r²SCAN+rVV10 predicts that the (10-11) surface of Sc2Ag2C (R-3m) (11.2 Å film) (remark: doubtful: the cells may differ in a second way, such as a distortion that only some of them made, so their differences needn't come from the stated change) has an electron work function of 2.98 eV.

HISS gives the (110) surface plane of Rb3As2 (C2/c, #15) (slab thickness = 6.3 Å) an electron work function of 1.63 eV.

HSE06 gives the (100) surface plane of dicalcium cuprate (Ca2CuO3) (Immm, #71) (slab thickness = 8.1 Å) an electron work function of 3.42 eV.

mBEEF predicts that a (001)-oriented film of Ba4InO (thickness ≈ 9 Å, indices referred to the ordered cell) has an electron work function of 2.09 eV.

LDA gives the (110) surface plane of Sc2Ag2Al (Cmmm, #65) (slab thickness = 8.4 Å) an electron work function of 3.45 eV.

HSE06 predicts that the (110) surface plane of Ba4PtAg2 (C2/m, #12) (slab thickness = 9.0 Å) has an electron work function of 2.38 eV.

PBEsol gives the (110) surface plane of TiVCoAl (F-43m, #216) (slab thickness = 8.4 Å) an electron work function of 4.45 eV.

PBEsol predicts that the (10-10) surface plane of ZrCu2Sn (P6_3/mmc, #194) (slab thickness = 7.4 Å) has an electron work function of 3.60 eV.

optPBE-vdW predicts that the (10-10) surface plane of Hf2Ni4ZnIn (P-3m1, #164) (slab thickness = 7.2 Å) has an electron work function of 4.18 eV.

r²SCAN+D3(BJ)-ATM predicts that C_B in a sheet of boron monoselenide (BSe) (1/32 substitution) has an electron work function of 3.40 eV.

PBEsol predicts that the (100) surface plane of Y4BiTe3 (I4/mmm, #139) (slab thickness = 9.2 Å) has an electron work function of 3.07 eV.

r2SCAN predicts that the (11-20) surface plane of Sc2ZrN3 (P-3m1, #164) (slab thickness = 9.5 Å) has an electron work function of 2.33 eV.

r2SCAN predicts that the (100) surface of Ag7In3 (C2/m) (7.3 Å film) has an electron work function of 4.32 eV.

r²SCAN+D3(BJ)-ATM predicts that the (110) surface plane of VMo (Fd-3m, #227) (slab thickness = 4.3 Å) has an electron work function of 4.61 eV.

HSE06 gives the (101) surface plane of W3RuIr2 (P4/mmm, #123) (slab thickness = 8.0 Å) an electron work function of 4.63 eV.

vdW-DF-cx predicts that the (010) surface plane of MoRuAl4 (Cmmm, #65) (slab thickness = 8.5 Å) has an electron work function of 3.67 eV.

PBEsol gives the (001) surface plane of Pt5PdCu6 (P2/m, #10) (slab thickness = 19.5 Å) an electron work function of 5.39 eV.

LDA gives the (110) surface of Ti2WNi (P4/mmm) (10.9 Å film) an electron work function of 4.58 eV.

SCAN+rVV10 gives Sb_Te (next to 3 Bi) in a sheet of ScGeBiTe4 (1/16 substitution) (remark: doubtful) an electron work function of 6.07 eV.

HSE12s gives the (10-10) surface plane of Mn3Ga (P6_3/mmc, #194) (slab thickness = 8.8 Å) (remark: not the ground state; doubtful) an electron work function of 4.50 eV.

PBEsol predicts that a (110)-oriented film of Ta3Ag2 (approx. thickness 7 Å, Cd instead of the outermost Ag) has an electron work function of 4.63 eV.

HSE06 gives the (10-10) surface plane of Ca3ZnAl3Ge2 (P-62m, #189) (slab thickness = 12.1 Å) an electron work function of 2.80 eV.

r2SCAN predicts that the (110) surface plane of NbMo8 (I4/mmm, #139) (slab thickness = 20.0 Å) has an electron work function of 4.57 eV.

BEEF-vdW predicts that a (001) film of Au4Cu2Zn3 (about 12 Å thick (on the ordered crystal's own axes)) has an electron work function of 4.76 eV.